## Hg2S3SeZn2 in P3m1, -1.2% biaxial strain in the (11-20) plane
PET-OMat-S (machine-learned potential) results
volume: 24 Å³ per atom

## Ti3NiSi4 in Pmm2, at 16 GPa
PBE results
longest distance from Ti to its first shell of neighbours: 2.658 Å
change in volume: -12.54 %

## CuAu-ordered In0.5Ga0.5Sb in P-4m2, +2.4% uniaxial strain along [100], other dimensions held
MACE-MPA-0 (machine-learned potential) results
remark: without LO-TO splitting
top optical phonon: 188 cm⁻¹

## CCu3Te in Pmmm
PBEsol results
density of states within about 0.2 eV of the Fermi level: 0.683 states/eV per atom

## S10Ta3V in Pm, at 5 GPa
PBEsol results
volume: 21 Å³ per atom

## MoN2V in P4/mmm, on the lattice of TiMoN2
PBEsol results
mean distance to the nearest neighbour: 2.122 Å
mean distance from the V site to its 6 nearest neighbours: 2.125 Å

## ordered Ga0.5Al0.5N in P3m1
r2SCAN results
mean electron mass: 0.25 electron masses

## Ag2F6Si in Fm-3m
PBEsol results
volume: 12 Å³ per atom

## Br3Ti, ultrathin sheet
WC results
largest spin moment on one atom: 0.818 μB

## CdMgTe4Zn2 in Pm
PBE0@PBE results
computed band gap: 2.8 eV

## NbW3S8, sheet, -1.2% uniaxial strain along a shortest lattice vector
PBEsol results
density of states within about 0.2 eV of the Fermi level: 0.328 states/eV per atom
energy relative to the unstrained cell: 2.067 meV/atom
uniaxial stress, positive in tension: -1.679 N/m

## ordered Mg0.75Cd0.25 in Pm-3m
r²SCAN+rVV10 results
bulk modulus: 45 GPa

## ordered InP0.25As0.75 in Pmm2, +1.2% biaxial strain in the (001) plane
PET-MAD-S 1.6 (machine-learned potential) results
energy relative to the unstrained cell: 1.693 meV/atom
mean in-plane stress, positive in tension: 0.810 GPa

## La2O9V2 in C2/m
r2SCAN results
density of states within about 0.4 eV of the Fermi level: 0.085 states/eV per atom

## AgGe2La2Pt in P-6m2
PET-OMAD-S (machine-learned potential) results
energy of formation: -0.9 eV per atom

## Ge2Ni3PtSi2 in Pm
PBE results
lattice constant a: 5.426 Å
lattice constant b: 3.470 Å
lattice constant c: 5.861 Å
density: 8.616 g/cm³
mean distance to the nearest neighbour: 2.353 Å
β of the conventional cell: 90.40 °